{"formula": "gallium antimonide (GaSb)", "case": "thin (100)-oriented layer, t ≈ 14 Å, outermost Sb atoms replaced with As", "xc": "vdW-DF-C09", "average DOS within approximately ±0.2 eV of the Fermi level [states/eV per atom]": 0.407}
{"formula": "Ni5SnAs2", "case": "thin (001)-oriented layer, slab thickness of about 11 Å, indexed in the ordered cell, As atoms nearest the surface replaced with P", "xc": "PBEsol", "average DOS within approximately ±0.2 eV of the Fermi level [states/eV per atom]": 0.638}
{"formula": "TiTaNbIr", "sg": "F-43m", "xc": "PBEsol", "average DOS within approximately ±0.2 eV of the Fermi level [states/eV per atom]": 0.740, "average electron speed at the Fermi level [10⁵ m/s]": 4.006, "Hill shear modulus [GPa]": 95.72, "Young's modulus (Voigt–Reuss–Hill average) [GPa]": 251.9, "elastic stiffness constant C11 [GPa]": 375.5, "elastic stiffness constant C12 [GPa]": 153.9}
{"formula": "Sc5GaTe4", "sg": "I4/m", "xc": "mBEEF", "average DOS within approximately ±0.2 eV of the Fermi level [states/eV per atom]": 0.481}